Computed values

Task: estimate the r2SCAN+rVV10 result for a free-standing (-101) film of 8 cation layers cut from monoclinic (P21/c) ZrO2 (with 3 HCl taken up on each face per 35 Å² cell) (remark: not checked against measurements).
Answer: interlayer relaxation between cation layers 1 and 2 relative to the bulk (numbered from the surface, averaged over both faces) 3.9 %, interlayer relaxation between cation layers 2 and 3 relative to the bulk (numbered from the surface, averaged over both faces) 1.4 %, interlayer relaxation between cation layers 3 and 4 relative to the bulk (numbered from the surface, averaged over both faces) 0.5 % and interlayer relaxation between cation layers 4 and 5 relative to the bulk (numbered from the surface, averaged over both faces) 1.5 %

Q: What does r2SCAN+rVV10 give for an unsupported (111) nanosheet comprising 4 cationic layers of orthorhombic Pca21-HfO2 (polar axis c, with 4 H2O taken up on each face and 1 × (H⁺ taken off on the positive face and H⁺ added on the negative face) per 45 Å² cell) (remark: not checked against measurements)?
A: The (d_1,2 − d_bulk)/d_bulk for cation planes numbered from the +P face is 0.2 %, the (d_2,3 − d_bulk)/d_bulk for cation planes numbered from the +P face is 0.0 % and the (d_3,4 − d_bulk)/d_bulk for cation planes numbered from the +P face is -0.3 %.